Simulation summary

- elementary step *TiI → *Ti + *I on the Al-terminated (110) surface of Al3Ti: RPBE//rev-vdW-DF2 (remark: this method puts whole depositions too far uphill) reaction energy (each species adsorbed separately) 0.89 eV
- indium gallium oxide (amorphous, 1 In per 1 Ga), In atom (neighbours O at 2.07, 2.15, 2.16, 2.19 and 2.30 Å; nearest metal Ga at 3.08 Å; 4.47 Å from the defect) at interstitial H (charge 0; as H on metal; nearest metals Ga at 1.9 Å, Ga at 2.5 Å, In at 2.7 Å, Ga at 2.7 Å and In at 2.7 Å): r2SCAN meta-GGA (remark: a learned potential made the glass; this method's Ga and In couplings were 30 to 70% too small in two measured radicals; the isotropic part lacks core polarization; this form is never the stable one in HSE06) isotropic ¹¹⁵In hyperfine coupling 78.5 MHz, principal ¹¹⁵In hyperfine value (smallest in size) 73.8 MHz, principal ¹¹⁵In hyperfine value (middle in size) 74.1 MHz, principal ¹¹⁵In hyperfine value (largest in size) 87.5 MHz
- rock-salt MgO with 4 Be for Mg in 16 formula units, one quasi-random cell, stress-free, space group P1, pseudocubic axes a ≤ b ≤ c, single domain at 0 K and fixed strain: DFT-LDA (remark: the same calculation in r2SCAN+rVV10 missed its lab check; r2SCAN+rVV10 misses the rise in permittivity seen in real (Be,Mg)O films) mean static permittivity 9.80, static permittivity along a 9.44, static permittivity along b 9.93, static permittivity along c 10.0
- In–O bond cleavage in the indium silicate cluster model [In(OH)3–OSi(OH)3]⁻ by aqueous HF, 1 M etchant, 3 more waters treated explicitly, bond from the metal to the incoming group forms first: LC-ωPBE-D3(BJ)/SMD//B3LYP-D4 (remark: this method missed its lab check; includes the metal's uptake of water; the metal may hold too few waters; forms with a further bridge, which can be much lower, were left out) Gibbs energy of the product complex relative to the separated reactants (25 °C) -12.6 kJ/mol
- clean copper (100) surface, ordered monolayer of the alkyne C6H10 (R-C≡CH → RCC* + ½ H2, R = butyl): BEEF-vdW on rev-vdW-DF2 geometries (remark: this kind of calculation missed its lab check) packing density with the lowest energy per molecule (out of 3.94, 4.51 and 5.26) 4.51 molecules/nm²
- monoclinic (P21/c) HfO2 with Sc on 12.5% of the cation sites and Ta on 12.5% of the cation sites, stress-free, one quasi-random Hf24Sc4Ta4O64 cell: HSE06 hybrid DFT (remark: not checked against measurements) computed band gap (counting any defect levels) 5.03 eV
- short-circuited metal-ferroelectric-metal capacitor of P4mm PbTiO3(001) with SrO-terminated SrRuO3(001) as the metal, 17 cation planes thick, ending in TiO2, cubic perovskite SrRuO3 strained to fit the film, abrupt single-domain model, with Zr in place of all the outermost cations at its top interface, polarized away from the top interface, planes counted from the interface that the polarization points away from: r2SCAN+rVV10 (remark: not checked against measurements) density of states at the Fermi level in cation plane 1 0.0061 per eV per cation, density of states at the Fermi level in cation plane 2 0.00084 per eV per cation, density of states at the Fermi level in cation plane 3 0.00017 per eV per cation, density of states at the Fermi level in cation plane 4 3.3e-05 per eV per cation, density of states at the Fermi level in cation plane 5 7.4e-06 per eV per cation, density of states at the Fermi level in cation plane 6 1.6e-06 per eV per cation
- bcc Mo asymmetric Σ27 35.4° (1 -4 1)/(-11 -4 5) grain boundary with interstitial C, rank 14 among 67 sites, lowest MLIP energy first, solute density 0.79 nm⁻²: RPBE (remark: not checked against measurements) segregation energy from its most stable site in bulk Mo (negative if bound) -1.35 eV